{"formula": "Re₁₃FeB₆", "sg": "#156", "xc": "DFT (PBE)", "volume per atom [Å3/atom]": 11.9}
{"formula": "CaTi₄S₈", "sg": "#166", "case": "uniaxially strained by +2% along [11-20], zero transverse strain", "xc": "DFT (PBE)", "remark": "doubtful", "mean density of states in a window of roughly ±0.4 eV centred on E_F [states/eV per atom]": 0.486}
{"formula": "wurtzite indium arsenide", "sg": "#186", "case": "cell parameters taken from InP", "xc": "DFT (PBE)", "G_H [GPa]": 23.47, "polycrystalline Young's modulus (Hill) [GPa]": 64.17, "elastic stiffness constant C11 [GPa]": 114.4, "elastic stiffness constant C12 [GPa]": 69.91, "elastic stiffness constant C13 [GPa]": 54.97, "elastic stiffness constant C33 [GPa]": 136.0, "experiment": "unstrained InAs (F-43m): Young's modulus 74 GPa; unstrained InAs (zincblende, F-43m): shear modulus 31.4 GPa (isotropic polycrystal average)"}
{"formula": "Mg₃Zn₂Cd₃Se₈", "sg": "#6", "xc": "HSE06@PBE", "computed electronic band gap [eV]": 2.12}
{"formula": "Hf₃CrN₄", "sg": "#221", "xc": "MACE-MPA-0 (machine-learned potential)", "ΔE_f [eV per atom]": -1.46}
{"formula": "CoCu4Si3", "sg": "P-31m", "xc": "DFT (PBE)", "ΔE_f [eV per atom]": -0.04}
{"formula": "BiSbCl", "sg": "#8", "xc": "PBE+D3(BJ)", "remark": "doubtful: the gap is so narrow that the bands may be crossed or inverted", "computed electronic band gap [eV]": 0.12}
{"formula": "Mn₃Ni₃Sn₂", "sg": "#6", "case": "[100] axis strained uniaxially by +1.2%", "xc": "DFT (PBE)", "computed electronic band gap [eV]": 0.00}
{"formula": "CsRbBr₂", "sg": "#123", "xc": "hybrid DFT (HSE06)", "computed direct band gap [eV]": 5.487}
{"formula": "SiWO₄", "sg": "#65", "xc": "DFT (PBEsol)", "ΔE_f [eV per atom]": -2.33}
{"formula": "Al₅P₄As", "sg": "#82", "case": "cell parameters taken from Al₅P₄Sb", "xc": "DFT (PBEsol)", "lowest Γ-point phonon frequency excluding acoustic modes (imaginary reported as negative) [cm⁻¹]": 137.4}
{"formula": "rock salt strontium sulfide", "xc": "DFT-LDA", "ν_H": 0.240, "longitudinal sound velocity v_l (polycrystalline) [km s⁻¹]": 5.286, "polycrystalline shear wave velocity [km s⁻¹]": 3.092, "θ_D^el [K]": 345.1}
{"formula": "GeBiSbSe4", "sg": "R3m", "xc": "PET-OMat-S (machine-learned potential)", "remark": "doubtful: it relaxed to a cell whose proportions differ from the given one's by over 8%", "volume per atom [Å3/atom]": 25.8}
{"formula": "marcasite iron disulfide", "case": "ε_biax = -1% in the (001) plane", "xc": "GW (G₀W₀@PBEsol)", "remark": "doubtful: the step to a band edge, which was taken from another method's bands, may not hold here", "computed electronic band gap [eV]": 0.69}
{"formula": "Hf₆FeTeS", "sg": "#174", "xc": "DFT (r2SCAN)", "mean density of states in a window of roughly ±0.2 eV centred on E_F [states/eV per atom]": 0.602}
{"formula": "AlBAs₂", "sg": "#12", "xc": "rev-vdW-DF2", "mean density of states in a window of roughly ±0.2 eV centred on E_F [states/eV per atom]": 0.253}